First-principles data

DFT-r2SCAN gives Mg5Pd (space group P-62m) a bare Drude plasma energy of 6.73 eV, an energy of the lowest plasmon mode of 11.00 eV, a plasmonic figure of merit −ε′/ε″ at 633 nm of 0.89, a solar absorptance of an opaque sample of 24 %, a daylight transmittance of a 10 nm film of 19 % and a hyperbolic bandwidth of 0.00 eV.
r²SCAN+U gives monoclinic MnNbO₃F (space group P2₁/m) a closest Nb–O contact distance of 1.77 Å, a closest Mn–O contact distance of 2.02 Å and a closest Nb–F contact distance of 2.16 Å.
r²SCAN+rVV10 gives monoclinic YIn₃Br₆ (space group P2₁/c) a CBM effective mass of 1.30 m0.
DFT-r2SCAN predicts that tetragonal Ti₃IrO (space group I4/mcm) has a formation energy from the elements of -1.59 eV per atom.
r²SCAN+U gives triclinic BaTi₁₁O₂₀ (space group P1̄) a closest Ti–O contact distance of 1.84 Å and a closest Ba–O contact distance of 2.68 Å.
r²SCAN+rVV10 gives monoclinic HgNbI₆ (space group C2/m) a closest Nb–I contact distance of 2.73 Å and a closest Hg–I contact distance of 2.94 Å.
DFT-r2SCAN predicts that orthorhombic Sc₃Mg₄Au₄ (space group Immm) has a mean net atomic charge of Sc from Bader analysis of 1.58 e, a mean net atomic charge of Mg from Bader analysis of 1.46 e and a mean net atomic charge of Au from Bader analysis of -2.65 e.
r²SCAN+rVV10 gives C7H12Ag3N3O6S (space group P-1) a B0 of 33 GPa.
DFT-r2SCAN gives triclinic Ag₄Au₃In₂ (space group P1̄) a R(450 nm) of 73 %, a R(550 nm) of 77 %, a R(633 nm) of 77 % and a R(650 nm) of 78 %.
DFT-r2SCAN gives Ir3Cu (space group R-3m) an Im ε_inter at ħω = 3 eV of 16 and an Im ε_inter at ħω = 5 eV of 7.0.
DFT-r2SCAN gives orthorhombic Cu₈AuZn₄ (space group Pmm2) a closest Cu–Zn contact distance of 2.42 Å, a nearest-neighbour spacing d(Cu–Cu) of 2.43 Å and a closest Cu–Au contact distance of 2.53 Å.
DFT-r2SCAN predicts that hexagonal TiNiAl (space group P6̄2m) has an absolute value of the nuclear quadrupole coupling constant of aluminum of 4.17 MHz and a highest Al NQR frequency of 1.25 MHz.
r²SCAN+rVV10 gives orthorhombic C₃H₉N₃O₂ (space group P2₁2₁2₁) a VB1–VB2 splitting of 0.00 eV.
r²SCAN+rVV10 predicts that monoclinic RbMo₂O₂F₉ (space group P2/c) has a volume per atom of 14.3 Å^3/atom.
DFT-r2SCAN gives L12 CoNi₃ (space group Pm3̄m) a CIELAB lightness of 86, an a* value of 0.00, a b* of 0.00 and a metric chroma C*ab of 1.
r²SCAN+SOC predicts that Ba3Cr2O6 (space group R-3c) has a magneto-crystalline anisotropy energy density K_MCA of -0.40 MJ/m³ and a magnetic anisotropy energy (MAE) of -0.20 meV per magnetic atom.
DFT-r2SCAN predicts that orthorhombic KLi₂As (space group Pmmn) has a single-crystal elastic constant C44 of 13.8 GPa, a single-crystal elastic constant C55 of 9.6 GPa and a single-crystal elastic constant C66 of 27.0 GPa.
DFT-r2SCAN gives hexagonal BaY₂Ga₆ (space group P6/mmm) a CIELAB lightness of 70, an a* value of 6, a b* of 0.00 and a metric chroma C*ab of 6.
DFT-r2SCAN gives Mn2Rh4GaGe (space group R-3m) a mean net atomic charge of Mn from Bader analysis of 0.87 e, a mean net atomic charge of Rh from Bader analysis of -0.66 e, a mean net atomic charge of Ga from Bader analysis of 0.54 e and a mean net atomic charge of Ge from Bader analysis of 0.35 e.
r²SCAN+rVV10 gives AlV4Te8 (space group F-43m) an electron DOS mass mde of 6.9 m0, an effective DOS Nc (T = 300 K) of 4.6e+20 per cm³, an energy difference from the first conduction band to the next with the same spin of 0.00 eV, a separation between Ec↑ and Ec↓ of 0.03 eV, a hole effective mass mh* of 2.0 m0 and a DOS effective mass m*_DOS (holes) of 1.3 m0.
r²SCAN+rVV10 predicts that hexagonal CeUH₂Cl₄ (space group P6̄m2) has a mean atoms-in-molecules (AIM) basin volume for Ce of 18.6 Å^3, a mean atoms-in-molecules (AIM) basin volume for U of 20.0 Å^3, a mean atoms-in-molecules (AIM) basin volume for H of 7.5 Å^3 and a mean atoms-in-molecules (AIM) basin volume for Cl of 29.8 Å^3.
DFT-r2SCAN predicts that hexagonal Zr₃RhGa₅ (space group P6̄2m) has an occupation n_4d per Zr atom of 3.0, a band center ε_4d − EF of occupied Zr states of -2.49 eV, an occupation n_4d per Rh atom of 8.3, a band center ε_4d − EF of occupied Rh states of -3.33 eV, an occupation n_4s per Ga atom of 1.0 and a band center ε_4s − EF of occupied Ga states of -7.63 eV.
DFT-r2SCAN gives tetragonal TaNb₂Rh (space group P4₂/mmc) a Fermi-level DOS including spin-orbit effects of 0.50 per eV per atom and a cohesive energy including spin-orbit coupling of 6.70 eV per atom.
DFT-r2SCAN predicts that orthorhombic Nb₂CoSi₂ (space group Immm) has a (ρλ)_max (worst transport axis) of 20.8 ×10⁻¹⁶ Ω m² and a spin polarisation of the current of 0.0 %.
DFT-r2SCAN predicts that orthorhombic La₄Co₂Ag (space group Cmcm) has a single-crystal elastic constant C11 of 66.0 GPa, a single-crystal elastic constant C12 of 34.9 GPa, a single-crystal elastic constant C13 of 30.1 GPa, a single-crystal elastic constant C22 of 52.3 GPa, a single-crystal elastic constant C23 of 33.2 GPa and a single-crystal elastic constant C33 of 69.8 GPa.
DFT-r2SCAN gives rhombohedral LaNiRh₂ (space group R3̄m) a plasma frequency of 2.99 eV, a Fermi velocity vF (rms) of 3.02 ×10⁵ m/s, an interconnect figure of merit ρλ of 17.7 ×10⁻¹⁶ Ω m², a minimum plasma frequency of 2.53 eV, a max. plasma freq. of 3.19 eV and a figure of merit ρλ along the optimal transport axis of 16.4 ×10⁻¹⁶ Ω m².
DFT-r2SCAN predicts that rhombohedral HoYN₂ (space group R3̄m) has a mean atoms-in-molecules (AIM) basin volume for Ho of 13.6 Å^3, a mean atoms-in-molecules (AIM) basin volume for Y of 12.9 Å^3 and a mean atoms-in-molecules (AIM) basin volume for N of 15.7 Å^3.
r²SCAN+rVV10 predicts that orthorhombic La₃AsS₆ (space group Cmc2₁) has a mean net atomic charge of La from Bader analysis of 1.94 e, a mean net atomic charge of As from Bader analysis of 0.90 e and a mean net atomic charge of S from Bader analysis of -1.12 e.
DFT-r2SCAN predicts that cubic ScTaFeCo (space group F4̄3m) has a volume-specific absorption cross-section σ_abs/V of a small sphere in H₂O (400–700 nm) of 10 μm²/μm³ and a volume-specific absorption cross-section σ_abs/V of a small sphere in H₂O (700–1350 nm) of 5.3 μm²/μm³.
r²SCAN+rVV10 predicts that trigonal WMo₂Te₂Se₄ (space group P3m1) has a VB1–VB2 splitting of 0.49 eV.
DFT-r2SCAN gives orthorhombic Tl₂Cd₂(SO₄)₃ an effective electron mass in the a direction of 3.3 m0, a me* along c of 3.4 m0 and a me* along b of 3.5 m0.
DFT-HSE06 predicts that monoclinic Al₂TiCl₈ (space group C2/c) has a calculated band gap of 3.07 eV.